Simulation summary

Q: What does RPBE on r2SCAN geometries give for vacancy-assisted Au migration in cubic hafnium nitride (space group Fm-3m, no. 225) (on the N sublattice, in a pair with one N vacancy) (remark: not checked against measurements)?
A: The vacancy–solute binding energy, positive for attraction is 0.15 eV.

Q: What does PBEsol on r2SCAN geometries give for vacancy-assisted Pd migration in tetragonal copper dialuminide (space group I4/mcm, no. 140) (on the Al sublattice, in a pair with one Al vacancy) (remark: not checked against measurements)?
A: The vacancy–solute binding energy, positive for attraction is 0.15 eV.

Task: estimate the optB86b-vdW on r2SCAN geometries result for vacancy-assisted Ge migration in cubic scandium trialuminide (space group Pm-3m, no. 221) (on the Al sublattice, in a pair with one Al vacancy) (remark: not checked against measurements).
Answer: vacancy–solute binding energy, positive for attraction 0.24 eV

Q: What does optB86b-vdW on r2SCAN geometries give for Mn migration by the vacancy mechanism in TaSi2 (space group P6222) (on Ta's site, paired with a vacancy of Ta) (remark: not checked against measurements)?
A: The vacancy–solute binding energy, positive for attraction is 0.27 eV.

Q: What does PBEsol on r2SCAN geometries give for Pd migration by the vacancy mechanism in NiSi (space group Pnma) (on Si's site, paired with a vacancy of Si, axes b < a < c) (remark: not checked against measurements; may not be converged with the cell's size; the host rearranges differently round the pair and the lone vacancy)?
A: The vacancy–solute binding energy, positive for attraction is 0.10 eV.

Q: What does PBEsol on r2SCAN geometries give for vacancy-assisted Cu migration in cubic nickel monoaluminide (space group Pm-3m, no. 221) (on the Ni sublattice, in a pair with one Ni vacancy) (remark: not checked against measurements)?
A: The vacancy–solute binding energy, positive for attraction is 0.03 eV.

Q: What does PBEsol on r2SCAN geometries give for Ti migration by the vacancy mechanism in TaC (space group Fm-3m) (on Ta's site, paired with a vacancy of Ta) (remark: not checked against measurements)?
A: The vacancy–solute binding energy, positive for attraction is -0.09 eV.

Q: What does PBEsol on r2SCAN geometries give for Sn migration by the vacancy mechanism in MoSi2 (space group I4/mmm) (on Si's site, paired with a vacancy of Si) (remark: not checked against measurements; may not be converged with the cell's size)?
A: The vacancy–solute binding energy, positive for attraction is 0.52 eV.